DFT results

| Crystal | Space group | Case | Theory | Remark | Result |
|---|---|---|---|---|---|
| SrCuV₂O₇ (strontium copper vanadium oxide) | Pnma | (100) facet, O-terminated, with O and V beneath | r2SCAN | - | surface energy γ 0.52 J/m² |
| ferroelectric orthorhombic hafnium oxide | - | Er-for-Hf substitution | r2SCAN with HSE06 band edges | - | full width at half maximum of the emission band at 300 K for electron capture at charge 0 0.64 eV |
| Mo₀.₇₅Nb₀.₂₅ | Im-3m | random-alloy phase | r2SCAN | - | formation energy -0.07 eV per atom |
| IGZO (InGaZnO₄) | P2/m | Sn-for-In substitution next to a W-for-In substitution, long-range-ordered alloy | HSE06 | Sn_In–W_In(+4) may not be converged; W_In(+3) may not be converged | pair binding energy (Sn_In⁺ + W_In³⁺ -> (Sn_In-W_In)⁴⁺, positive means attraction) -0.88 eV |
| YMn2Si2 | I4/mmm | (103) surface, ending in Mn over Si | r2SCAN | - | local magnetic moment of the topmost Mn atoms 3.56 μ_B |
| Ca3Ge2As4 | P21/c | interstitial H, in the growth that favours it most | r2SCAN with HSE06 band edges | further charges may be stable | charge-state +1 formation energy (EF at the VB maximum) 0.77 eV; charge-state -1 formation energy (EF at the VB maximum) 2.48 eV |
| RbNaLi₆Si₂O₈ | C2/m | (20-3) facet, terminated by Li (out of Li₂Si), with Rb₀.₅O₂ (out of RbNaLi₂O₆), O, LiSi (out of Li₂Si), Li (out of Li₂Si), Rb₀.₅NaLi₂O₄ (out of RbNaLi₂O₆), O, LiSi (out of Li₂Si) and Li₂Si beneath | r2SCAN | - | surface energy γ 0.80 J/m² |
| Sr₆SnO₈ (strontium tin oxide) | Fm-3m | interstitial Sr, Δμ at the growth limit of lowest defect ΔHf | r2SCAN with HSE06 band edges | further charges may be stable | formation energy ΔEf with the Fermi level at the center of the bandgap -1.27 eV |
| Zn₀.₆₂₂Mg₀.₃₇₈Se | F-43m | random-alloy phase | r2SCAN+rVV10 | - | average Mg–Se nearest-neighbor distance 2.55 Å; average Zn–Se nearest-neighbor distance 2.46 Å |
| Ba2Ag2NiO2Se2 | I4/mmm | (103) surface, ending in NiO over BaAg, from the bulk band edges | r2SCAN | - | CBM depth below vacuum 3.93 eV |
| intermetallic ErIrSn | P-62m | (0001) facet, Ir₂Sn₃-terminated, with Er₃Ir beneath | r2SCAN | - | WF 4.61 eV |
| La₂HfO₅ (lanthanum hafnium oxide) | Pnma | (001) facet, O-terminated, with La beneath, from the bulk band edges | HSE06 | - | ionization potential (IP) 6.06 eV |